According to LDA, the (101) surface of CaTaGe (P4/nmm) (7.2 Å film) has an electronic density of states near the Fermi level (within about 0.2 eV) of 0.828 states/eV per atom.